Calculated properties

We ran HSE06 on beryllium substituting for zirconium in m-ZrO2 (charge -1, spin 1/2, about C1 symmetry, nucleus: Zr with 7 O at 2.03 to 2.29 Å, 4.25 Å from the atom with the most spin) (remark: this charge is never the stable one; the isotropic part is numerically unsure by about 3 MHz; the isotropic part lacks core polarization) and found that its ⁹¹Zr isotropic hyperfine coupling constant is -25.4 MHz.